Computed values

According to r²SCAN, titanium dichloride in P-3m1 (at 1 GPa) has a N(E) within ~0.2 eV of E_F of 0.635 states/eV per atom.